Computed values

Task: estimate the r2SCAN result for an O atom (bonded to 3 Ga at 1.86 to 1.95 Å) in non-crystalline Ga2O3 (melt-quench model no. 8, without defects) (remark: such values missed their lab check; a learned potential made the glass).
Answer: quadrupole coupling C_Q of ¹⁷O 6.18 MHz and field-gradient asymmetry η 0.49

Task: estimate the LAK on r2SCAN geometries result for ZnSe (F-43m) with Al on 3.12% of the Zn sites (6.9×10²⁰ cm⁻³) (periodic array of neutral dopants, at the undoped r2SCAN lattice, no spin-orbit coupling) (remark: the same calculation in HSE06 missed its lab check).
Answer: computed change in the band gap on doping (between the host-like band edges) 0.004 eV

Q: What does RPBE//rev-vdW-DF2 give for the reaction iPr-amd* → CH3CH(CH3)NCCH3* + CH3CH(CH3)N* on Co/Si-terminated CoSi2(110) (iPr-amd: N,N'-diisopropylacetamidinate) (remark: not checked against measurements)?
A: The reaction energy (each species adsorbed separately) is -1.10 eV.

Task: estimate the HSE06 on r2SCAN geometries result for an In atom (bonded to 6 O; 3.94 Å from the defect) at interstitial H (charge -1; as a hydroxyl; nearest metals In at 2.5 Å, In at 2.5 Å, In at 2.6 Å, In at 2.8 Å and Ga at 3.0 Å) in In-Ga-O in the amorphous phase (In:Ga at. ratio 1:1) (remark: such values missed their lab check, which had only other elements; a learned potential made the glass; metals trap two of the electrons, and in HSE06 such forms are almost never as stable as charge +1; includes a lasting rearrangement of the glass; the sign means little, as η is near 1).
Answer: quadrupole coupling C_Q of ¹¹⁵In -116 MHz

Q: What does LAK on r2SCAN geometries give for a Ga atom (bonded to 4 O; 3.56 Å from the defect) at an O vacancy (charge +2; the missing O was bonded to 2 Ga and 1 Zn; nearest metals Ga at 1.6 Å, Ga at 2.4 Å, Zn at 2.8 Å, Ga at 3.4 Å and Ga at 3.6 Å) in Ga-Zn-O in the amorphous phase (Ga:Zn at. ratio 5:1) (remark: such values missed their lab check; a learned potential made the glass)?
A: The quadrupole coupling C_Q of ⁷¹Ga is 19.5 MHz.

Q: What does r2SCAN+rVV10 on rescaled r2SCAN geometries give for C bound to the Ta vacancy in tantalum heminitride (Ta2N) [P-31m, No. 162] (remark: not checked against measurements; the lowest interstitial has a host atom off its site, which may take a high barrier to reach; in the undisturbed crystal it would dissolve less, bind to vacancies more strongly and perhaps move faster)?
A: The log10 of the vacancies per host atom needed to trap half of the C (100 °C) is -2.8, the log10 of the vacancies per host atom needed to trap half of the C (400 °C) is -1.6 and the log10 of the vacancies per host atom needed to trap half of the C (800 °C) is -1.1.

Q: What does rev-vdW-DF2 give for an adsorbed N atom on the Ti(0001) surface (1.9 × 10¹⁴ N atoms/cm², lowest-energy position) (remark: this method missed its lab check on pure metals; magnetic, but relaxed without spin)?
A: The adsorption energy (N taken from gaseous NH3 minus 3/2 H2, negative if exothermic) is -2.26 eV.

Task: estimate the HSE06 result for Mn on Ga's site next to interstitial F in wurtzite GaN [P63mc] (charge -1, spin 2, about Cs symmetry, nucleus: Ga with 4 N at 1.94 to 1.96 Å, 3.2 Å from the atom with the most spin).
Answer: quadrupole coupling eQVzz/h of ⁶⁹Ga -4.06 MHz, field-gradient asymmetry η 0.64, net spin on the atom (in its Voronoi cell) 0.007 electrons, net s spin on the atom (in its PAW sphere) 0.004 electrons and net p spin on the atom (in its PAW sphere) 0.005 electrons

Q: What does r2SCAN give for Ga on In's site next to N on O's site in bixbyite In2O3 [Ia-3] (in its lowest form at each charge) (remark: its two charges lie on unlike sites or axes; not checked against measurements)?
A: The transition level above valence band (+1/0) is 1.00 eV, the pressure coefficient of the transition level's height above the valence band (+1/0) is -11 meV/GPa and the pressure coefficient of the transition level's depth below the conduction band (+1/0) is 45 meV/GPa.

Task: estimate the CCSD(T) with measured sublimation enthalpies and rev-vdW-DF2's formation energy of the solid result for the reaction 1/2 [ScCl3]2(g) + 5/6 Si3H8(g) → ScSi(s) + 3/2 SiCl2(g) + 10/3 H2(g).
Answer: reaction enthalpy at 298 K 3.14 eV

Q: What does ωB97X-D3(BJ) give for the gas-phase conversion of ScBr3 to Sc(SiCl3)Br2 via silylation by Si2Cl6 with release of SiBrCl3?
A: The activation entropy at 298 K and 1 bar (from separated reactants, singlet path) is -196.9 J/(mol K) and the zero-point contribution to the activation enthalpy (from separated reactants, singlet path) is 2.2 kJ/mol.

Q: What does r2SCAN on r2SCAN+rVV10 geometries give for a free-standing (001) film of 6 cation layers cut from polar orthorhombic (Pca21) Hf0.5Zr0.5O2 (polar axis c, Hf and Zr in alternate planes, 1×2 cell, with 2 × (OH⁻ added on the positive face and H⁺ added on the negative face), doped with 1 Zn for Hf and 1 O vacancy per 53 Å² cell, dopants in the outermost cation layer at the polarization's positive face) (remark: the same calculation in r2SCAN+rVV10 missed its lab check; the doped film is only metastable; the doped film is only metastable with the dopants in the middle; includes a rearrangement of a face with the dopants in the middle)?
A: The segregation energy from the film's middle (negative if favorable) is -0.774 eV per Zn.

Task: estimate the DD-PBE0 on HSE06 geometries result for Y on Al's site next to Zn on Al's site in wurtzite AlN [P63mc] (charge 0, spin 1/2, about Cs symmetry, nucleus: Y with 5 N at 2.14 to 2.82 Å, part of the defect, 2.17 Å from the atom with the most spin).
Answer: net spin on the atom (in its Voronoi cell) 0.031 electrons

Q: What does LAK ΔSCF on r2SCAN geometries give for a Ga atom (neighbours O at 1.83, 1.84 and 1.87 Å; H at 1.62 Å; nearest metal Ga at 3.08 Å; 1.62 Å from the defect) at interstitial H (charge -1; as H on metal; nearest metals Ga at 1.6 Å, In at 2.0 Å, In at 3.3 Å, Ga at 3.4 Å and Ga at 3.5 Å) in In-Ga-O in the amorphous phase (In:Ga at. ratio 1:5) (remark: not checked against measurements; a learned potential made the glass; usually not the lowest form at this charge; without the cell's charged background, about 0.2 eV higher per unit of positive charge)?
A: The core-level Ga 2p binding-energy shift (relative to its element's mean in the defect-free film) is -0.23 eV.

Q: What does DD-PBE0 on HSE06 geometries give for Ti on Hf's site next to Zr on Hf's site in HfO2 [Pca21] (charge +1, spin 1/2, about C1 symmetry, nucleus: Zr with 7 O at 2.01 to 2.51 Å, part of the defect, 4.68 Å from the atom with the most spin) (remark: not checked against measurements; a lower, rearranged state exists; the electron may be partly the host's own)?
A: The quadrupole coupling eQVzz/h of ⁹¹Zr is -42.5 MHz.

Q: What does r2SCAN give for a Ga atom (bonded to 4 O at 1.84 to 1.91 Å) in In-Ga-O in the amorphous phase (In:Ga at. ratio 1:2) (melt-quench model no. 4, without defects) (remark: such values missed their lab check; a learned potential made the glass)?
A: The quadrupole coupling C_Q of ⁷¹Ga is 19.0 MHz and the field-gradient asymmetry η is 0.65.

Task: estimate the HSE06 result for interstitial H near the interface of pseudomorphic Si on Si0.75Ge0.25(001) (Δz = 6.8 Å into Si from interface 1, 2 Si bonded in the +1 state, 1 Si in the -1 state) (remark: one site in one model; shallow levels aren't counted; its depth differs with its charge).
Answer: stable charge with the Fermi level at the VBM of Si0.75Ge0.25 1 e and stable charge with the Fermi level at the CBM of Si0.75Ge0.25 -1 e

Task: estimate the HSE06-D3(BJ) on r2SCAN+rVV10 geometries result for one H2S molecule on free-standing monolayer h-BN with a ten-atom, two-ring pore whose 8 edge atoms are each terminated by one H (physisorbed, upper face of a relaxed defect with inequivalent sides).
Answer: computed gap between the filled and empty levels at Γ (in a periodic sheet of 94 atoms) 5.55 eV

Task: estimate the r2SCAN result for BP (F-43m) with 6.25% of the P atoms replaced by Se (2.7×10²¹ cm⁻³) (neutral dopants arranged periodically, fixed undoped r2SCAN cell, without spin-orbit interaction) (remark: not checked against measurements).
Answer: number of free electrons per dopant 1

Task: estimate the r2SCAN result for polar orthorhombic ZrO2 (space group 29) with cation-site Sc at 12.5% and compensating O vacancies on 3.12% of the O sublattice ((111) thin film under 0% epitaxial strain, equal biaxial, one Zr28Sc4O62 SQS supercell, single-domain, Cartesian 1 along the longest lattice vector of the polar cell, 3 along +P with fluorite as the zero of polarization) (remark: not checked against measurements; the polar phase is strongly distorted).
Answer: elastic constant C11 308 GPa, elastic constant C22 381 GPa, elastic constant C33 393 GPa, elastic constant C23 128 GPa, elastic constant C13 95 GPa and elastic constant C12 126 GPa

Q: What does DD-r2SCAN give for a Ga-on-P antisite defect in zincblende gallium monophosphide (spin-polarized, total moment 1 μB at charge state -1 and 0 μB at charge state -2) (remark: such values missed their lab check)?
A: The vertical emission energy if radiative (electron capture at charge -1) is 0.83 eV, the vertical photoionization energy (electron release from charge -2) is 1.37 eV, the vertical emission energy if radiative (hole capture at charge -2) is 0.99 eV and the vertical photoionization energy (hole release from charge -1) is 1.53 eV.

Q: What does r2SCAN+rVV10 give for Mg/Zr co-substituted Al0.75Sc0.25N in the layered hexagonal phase, kept flat, with cation-site fractions of 2.08% and 2.08%, respectively (fully relaxed, single Al34Sc12ZrMgN48 SQS) (remark: not checked against measurements)?
A: The energy relative to the wurtzite phase is 104.0 meV per formula unit.

Q: What does RPBE//rev-vdW-DF2 give for the reaction AlCl3* → AlCl2* + Cl* on Al/Rh-terminated RhAl(110) precovered with 15.8 Al per nm² (1.01 nm² cell) (remark: the surface itself rearranges)?
A: The activation barrier from the adsorbed reactant is 0.11 eV and the energy of the transition state relative to the gas-phase reactant is -1.00 eV.

Q: What does rev-vdW-DF2 give for the band of the Al-O stretch of O bonded to Al and Hf (one mode per cell) at the reacting site after the step HfCl3* → HfCl2* + Cl* (earlier: HfCl4 dissociates at its bond to Cl) on bare α-Al2O3(0001) (1.4 nm² cell) (remark: not checked against measurements; other bonds also changed, which the equation doesn't show; the product may have lower forms; less sure, as it couples to atoms that were held)?
A: The infrared intensity (per cell, field normal to the surface) is 62 km/mol.